{"compound": "Ir2Si", "space_group": "P63/mmc", "system": "under 20 GPa", "method": "MACE-MPA-0 (machine-learned potential)", "average volume per atom [Å³ per atom]": 13.1}